First-principles data

Q: What does LDA give for the point defect F_O (site 2 of 5) in orthorhombic silica (SiO2) (Cmc21) (substitution level 1/16) (remark: doubtful: it includes the strain energy of another functional's geometry)?
A: The substitution energy E_sub is 3.88 eV.

Task: estimate the PBEsol result for a tetragonal LaRhAgGa2(100) slab (P4/nmm) (slab thickness = 4.3 Å).
Answer: γ_surf 1.16 J/m2